Formula	System	Method	Remark	Result
Si(100)(2×1) with two H atoms per dimer (one on each Si)	etch step (*Si)2(*SiH)SiF + HF(g) + H2O(g) → (*Si)(*SiH)SiF2 + *SiH + H2O(g) (HF breaking the Si-Si back bond, with H2O as the proton's relay; doped with P; P in place of a subsurface Si, two bonds from the site), periodic slab with a lateral area of 1.18 nm²	r2SCAN+rVV10	this method missed its lab check on barriers; for very heavy doping, and the dopant's effect is uncertain by about 0.1 eV	energy barrier for the back reaction from the adsorbed product complex 0.97 eV
α-cristobalite SiO$_{2}$(101) with a single-silanol density of 4.9 nm⁻²	reaction O-Zr(C5H5)(NMe2)2* + H2 → O-ZrH(C5H5)(NMe2)* + HNMe2 (co-reactant's ligand exchange; following O-H* + ZrCp(NMe2)3 → O-Zr(C5H5)(NMe2)2* + HNMe2; the grafted Zr is bonded to one O of the surface), periodic cell with a 1.63 nm² cross section	HSE06-D3(BJ)//r2SCAN+rVV10	r2SCAN+rVV10 missed its lab check on barriers; other bonds change too	back-reaction barrier from the surface-bound products 1.04 eV